- Pd5Ni7, (100) film, about 12 Å thick ({10-12} on the underlying hexagonal axes), with Pt for the outermost Pd: DFT (r2SCAN) total magnetic moment per atom 0.64 μB per atom
- (001)-oriented monoclinic CuMnBiSe<sub>3</sub> surface (space group P2<sub>1</sub>/m), film 16.5 angstroms in thickness: r²SCAN+rVV10 (remark: not the ground state) total magnetic moment per atom 0.83 μB per atom
- (110)-oriented tetragonal HfZr<sub>3</sub>VN<sub>5</sub> surface (space group I4mm), film 4.5 angstroms in thickness: DFT (r2SCAN) (remark: not the ground state) total magnetic moment per atom 0.21 μB per atom
- MnAl (space group Pmma): DFT-PBEsol total magnetic moment per atom 1.12 μB per atom
- LiGdS2 (space group R-3m): DFT-PBEsol total magnetic moment per atom 1.75 μB per atom
- (110)-oriented tetragonal Zr<sub>2</sub>Ti<sub>2</sub>CrN<sub>5</sub> surface (space group I4/mmm), film 8.7 angstroms in thickness: DFT (r2SCAN) total magnetic moment per atom 0.31 μB per atom
- (110)-oriented tetragonal FeCo<sub>4</sub> surface (space group I4/m), film 4.4 angstroms in thickness: hybrid DFT (HSE06) (remark: doubtful: the run may have ended in a false, metastable or unconverged electronic or spin state) total magnetic moment per atom 2.19 μB per atom
- α-Cu<sub>2</sub>V<sub>2</sub>O<sub>7</sub>: r²SCAN+D3(BJ) (remark: not the ground state) total magnetic moment per atom 0.18 μB per atom
- tetragonal Mo<sub>2</sub>VO<sub>6</sub> (space group P4<sub>2</sub>/mnm): BEEF-vdW total magnetic moment per atom 0.17 μB per atom
- monoclinic Ga<sub>2</sub>V<sub>2</sub>O<sub>7</sub> (space group C2/m): DFT-PBEsol total magnetic moment per atom 0.18 μB per atom
- (001)-oriented monoclinic Fe<sub>2</sub>IrRh<sub>6</sub> surface (space group C2/m), film 6.4 angstroms in thickness: DFT-PBEsol (remark: doubtful) total magnetic moment per atom 0.60 μB per atom
- Fe<sub>3</sub>Ir<sub>8</sub>, (100)-oriented film, slab thickness ca. 8 Å, Miller indices {510} in the underlying cubic lattice, Pt substitution at the outermost Ir positions: HSEsol total magnetic moment per atom 1.09 μB per atom
- (11-20)-oriented trigonal SrNiTeO<sub>6</sub> surface (space group P312), film 5.0 angstroms in thickness: hybrid DFT (HSE06) total magnetic moment per atom 0.22 μB per atom
- (100)-oriented tetragonal HoVO<sub>4</sub> surface (space group I4<sub>1</sub>/amd), film 3.6 angstroms in thickness: PBEsol+U+SOC total magnetic moment per atom 0.65 μB per atom
- orthorhombic TbZn<sub>3</sub> (space group Pnma): DFT-PBEsol total magnetic moment per atom 1.54 μB per atom
- (110)-oriented tetragonal Ti<sub>5</sub>Co<sub>4</sub>Cu surface (space group P4/mmm), film 6.2 angstroms in thickness: DFT (r2SCAN) (remark: doubtful) total magnetic moment per atom 0.00 μB per atom